| compound | symmetry | case | functional | result |
|---|---|---|---|---|
| monoclinic Y2CrMoCSi2 | Cm | W-on-Cr substitution, 1 out of 4 | MACE-MPA-0 (machine-learned potential) | substitution energy E_sub 0.18 eV |
| tetragonal Hf5Mn4Ga(110) slab | P4/mmm | 8.9 Å slab | r²SCAN | density of states N(E) averaged over approximately EF ± 0.2 eV 0.881 states/eV per atom; electron spin polarization in an energy window around EF -23.33 %; largest atomic spin magnetic moment 3.562 μB |